Simulation summary

* PtNi3Ta8 in Ibam: EAM (force field) transverse sound velocity vt of the polycrystalline aggregate 1.858 km/s, Debye temperature derived from elastic moduli 247.1 K
* Co2Pt in Fd-3m: BEEF-vdW average DOS within approximately ±0.2 eV of the Fermi level 1.483 states/eV per atom, spin polarization P close to the Fermi level -83.05 %, VRH shear modulus G 70.23 GPa, Hill-averaged Young's modulus 188.4 GPa, elastic stiffness c11 270.7 GPa, elastic stiffness c12 161.8 GPa
* D019 InNi3: LDA average DOS within approximately ±0.2 eV of the Fermi level 1.274 states/eV per atom, spin polarization P close to the Fermi level -22.87 %, largest local spin magnetic moment μ_spin 0.125 μ_B
* CoGeOS in P4/nmm: rev-vdW-DF2 average volume per atom 17 Å3/atom
* VBaO3 in P21/m: PBEsol mass density 4.705 g cm⁻³, mean distance to the closest neighbouring atom 1.941 angstrom, lattice parameter a 6.051 angstrom, unit cell dimension b 4.053 angstrom, length of lattice vector c 7.408 angstrom, cell angle beta (conventional cell) 113.4 deg
* V2Sc in P6/mmm, +2% isotropic strain within the (0001) plane: r2SCAN calculated bandgap energy 0.0 eV
* MoHfSe3Te in Pm: r²SCAN+rVV10 average volume per atom 25 Å3/atom
* Sb2InSn in P4/mmm, -3% biaxial strain in the (001) plane: PET-OMAD-S (machine-learned potential) average volume per atom 26 Å3/atom
* NiPtHf2Ge2 in R3m: PBEsol direction-averaged hole mass mh (harmonic mean) 0.564 m0, VRH shear modulus G 74.68 GPa, Hill-averaged Young's modulus 194.0 GPa, elastic stiffness c11 262.2 GPa, elastic stiffness c12 114.7 GPa
* PbPd7P2 in I4/mmm: PBEsol average volume per atom 16 Å3/atom
* ordered In0.25Al0.75P in Fmmm, constrained to the InAl3As4 lattice: WC average DOS within approximately ±0.2 eV of the Fermi level 0.494 states/eV per atom
* Li2SrS2 in I41/amd: SevenNet-0+D3(BJ) (machine-learned potential) elastic stiffness c44 10.42 GPa, Poisson's ratio (Hill) 0.316, longitudinal sound speed in the polycrystalline material 5.157 km/s, transverse sound velocity vt of the polycrystalline aggregate 2.677 km/s, Debye temperature derived from elastic moduli 319.0 K
* SnZn2GeAs4 in Ama2: PET-OMat-S (machine-learned potential) bulk modulus K 53 GPa
* Pd3Mn3Fe in P1: PBEsol average DOS within approximately ±0.4 eV of the Fermi level 1.019 states/eV per atom, largest local spin magnetic moment μ_spin 3.534 μ_B
* ordered GaTe0.25Se0.75 in Cm, uniaxial strain ε = +2.4% along [010]: r²SCAN+D3(BJ) (remark: doubtful) electron effective mass 0.16 m0
* NaBiTi2O6 in C2/m: AM05 ΔE (vs. C2/c phase) 0.350 meV atom⁻¹